1. Rn [Im-3m]: HSE06+D3 computed E<sub>gap</sub> 6.07 eV